Computed values

| compound | system | theory | remark | shortest Hf-O bond distance [Å] | max. Hf-O bond distance [Å] | hafnium–oxygen bond distance to the adsorbate [Å] |
|---|---|---|---|---|---|---|
| aminated monoclinic HfO2(001) (bridging NH2: 3.8 nm⁻², bridging OH: 3.8 nm⁻²) | surface Hf atom (bonded to 6 O, and to O of the adsorbate; 1.6 Å below the adsorbate-free surface's top heavy atom) beside reacted acetylacetone (enol) (split into C5H7O2 (on Hf) and H (on N)), coverage 0.95 per nm² | r2SCAN+rVV10 | the surface is metastable, as it has a lower form; other products may be lower | 2.00 | 2.22 | 2.32 |